Calculated properties

Ca2CoCuO4 [Immm], Immm order with 100% unlike pairs
functional: DFT (r2SCAN)
remark: doubtful
energy relative to the Cmmm order: 38.37 meV/atom

Fe2Co3Ga [#12]
functional: BLYP
density of states within about 0.2 eV of the Fermi level: 0.815 states/eV per atom
spin polarisation near the Fermi level: -50.40 %
largest spin moment on one atom: 2.460 μB

HfCr4Al3 [P4/mmm]
functional: DFT-PBEsol
remark: doubtful
magnetocrystalline anisotropy (positive for an easy axis): 0.124 meV/atom
magnetocrystalline anisotropy per volume (positive for an easy axis): 1.385 MJ/m³

ilmenite CdSnO3 [#148], uniaxial strain ∥ [11-20]: +2%
functional: r²SCAN+D3(BJ)-ATM
volume: 13.0 Å³ per atom